Computed values

formula; symmetry; system; functional; calculated energy gap [eV]
monoclinic MoPt2Se6; C2/m; -; HLE17; 0.00
trigonal TaNbN2; P-3m1; at the lattice parameters of TaMoN2; r²SCAN; 0.00
tetragonal MgB2GeN4; I-42m; -; HSE06; 4.51
Cu4P3S4; P-1; -2.4% biaxial strain in the (001) plane, other dimensions held; HSE06; 2.03
cubic IrRuZnGa; F-43m; -; SCAN+rVV10; 0.00
trigonal MnAs2O6; P-31m; spiral order, spins rotating in 120° steps; HSE06; 3.15
orthorhombic Ag7Cu; Cmmm; -; r²SCAN; 0.00
tetragonal AuCd2InSe4; I-42m; -; AM05; 0.00
tetragonal Zr4Ta4TeSe3; I4mm; -; BEEF-vdW; 0.00
cubic Ag3TlZrS4; P-43m; +0.5% equibiaxial strain in (001); PBEsol; 1.87
tetragonal V2Se; P4/nmm; ε_[001] = +1.6%, uniaxial; HSE06+D3(BJ); 0.00
orthorhombic Y2AuCu; Pmc21; -; HSEsol; 0.00
rhombohedral ZnAl2C; R-3m; -; LDA; 0.00
tetragonal WCu8; I4/mmm; at the lattice parameters of WNi8; r²SCAN; 0.00
TiWIr6; P-6m2; -; WC; 0.00
hexagonal ScPd6Ge2; P-62m; -; HSE06; 0.00